1. BaNiF6 (R-3m), (10-10) surface, ending in F (out of 3 F) over 2 F (out of 3 F) and BaNi, from the bulk band edges: r2SCAN+U EA 7.09 eV
2. Hf2N2S (Immm), N vacancy: r2SCAN with HSE06 band edges luminescence band width at 300 K for capture of an electron by the defect with charge +2 0.44 eV
3. chalcopyrite CuBSe2, single B ↔ Cu site swap, charge: 0: r²SCAN antisite pair formation energy (nearby sites) 2.21 eV
4. Y4Zr3O12 (P-1), N atom occupying an O lattice site, site 2i at 0.17 0.43 0.57: HSE transition level ε(+3/+2) measured from the VBM 1.57 eV, transition level ε(+3/+2) measured down from the CBM 4.26 eV
5. brannerite-type zinc metavanadate, Al atom occupying a Zn lattice site: HSE (remark: further charges may be stable) ZPL (h⁺ capture at q = 0) 2.52 eV, E_rel (h⁺ capture at q = 0) 1.08 eV, mean phonon energy of the q → q + 1 hole-capture transition with q = 0 76 meV, classical activation energy for non-radiative capture of a hole by the defect with charge 0 0.48 eV, photoluminescence peak energy for radiative recombination of a valence-band hole with the defect in charge state 0 1.44 eV, emission FWHM at 300 K for hole capture in charge state 0 0.71 eV
6. wurtz-kesterite Ag2CdSnS4, Sr atom occupying an Ag lattice site, site 2a at 0 0.16 0, in the growth that favours it most: r2SCAN+rVV10 with HSE06 band edges E_form (EF at midgap) 0.80 eV
7. Nowotny–Juza LiCdAs (110), LiCdAs-terminated, with LiCdAs beneath, from the bulk band edges: HSE ionisation energy 4.46 eV
8. Ba2CaSnS4 (10-1) (P2/m), S-terminated, with BaSn beneath, from the bulk band edges: HSE EA 2.14 eV
9. zinc-blende Si0.5Ge0.5 (F-43m), vacancy on the Si sublattice adjacent to a Sb atom occupying a Si lattice site, an ordered alloy: HSE (remark: Sb_Si–v_Si(-1) can rearrange into a lower defect; Sb_Si–v_Si can rearrange into a lower defect) pair binding energy for Sb_Si^{•} + V_Si′′ → (Sb_Si-V_Si)′ (> 0 is attractive) 0.84 eV
10. tantalum disulfide (P63/mmc): HSE calculated energy band gap of an isolated layer 0.58 eV
11. β-silicon nitride (P63/m), Ge atom occupying a Si lattice site adjacent to a Ge atom occupying a Si lattice site: HSE (remark: Ge_Si–Ge_Si(-4) has rearranged away from the named sites; Ge_Si–Ge_Si(-4) may not be converged; some electrons of Ge_Si–Ge_Si(-4) may be the host's own) transition level ε(-2/-4) measured from the VBM 5.53 eV, transition level ε(-2/-4) measured down from the CBM 0.24 eV
12. monoclinic hafnia, Ti atom occupying a Hf lattice site adjacent to a Ca atom occupying a Hf lattice site: HSE (remark: the host may rearrange around Ca_Hf–Ti_Hf(0); the host may rearrange around Ca_Hf(0)) pair binding energy for Ca_Hf^{×} + Ti_Hf^{×} → (Ca_Hf-Ti_Hf)^{×} (> 0 is attractive) 0.45 eV